Computed values

bare Cu2O(111), ordered monolayer of the carboxylic acid C13H10O2 (R-COOH → RCOO* + H*, R = biphenyl-4-yl, H* on a surface anion)
functional: BEEF-vdW on rev-vdW-DF2 geometries
remark: this kind of calculation missed its lab check; a non-stoichiometric surface may be more stable; at one density or more, not every molecule is bonded to the surface; at one density or more, protons moved, so the layer isn't quite the equation's product; at one density or more, includes a rearrangement of the surface
packing density with the lowest energy per molecule (out of 3.23 and 4.84): 3.23 molecules/nm²

bare anatase TiO2(101), ordered monolayer of the carboxylic acid C5H10O2 (R-COOH → RCOO* + H*, R = butyl, H* on a surface anion)
functional: optB88-vdW on rev-vdW-DF2 geometries
remark: this kind of calculation missed its lab check; at one density or more, protons moved, so the layer isn't quite the equation's product
packing density with the lowest energy per molecule (out of 2.58, 3.45 and 5.17): 2.58 molecules/nm²

clean cobalt (0001) surface, ordered monolayer of the thiol C12H23F3S (R-SH → RS* + ½ H2, R = 12,12,12-trifluorododecyl)
functional: r2SCAN+rVV10 on rev-vdW-DF2 geometries
remark: this kind of calculation missed its lab check
packing density with the lowest energy per molecule (out of 3.17, 3.81 and 4.76): 3.17 molecules/nm²

clean monoclinic HfO2(-111), ordered monolayer of the thiol C11H25NS (R-SH → RS* + H*, R = 11-aminoundecyl, H* on a surface anion)
functional: BEEF-vdW on rev-vdW-DF2 geometries
remark: this kind of calculation missed its lab check; at one density or more, protons moved, so the layer isn't quite the equation's product
packing density with the lowest energy per molecule (out of 2.29 and 4.58): 2.29 molecules/nm²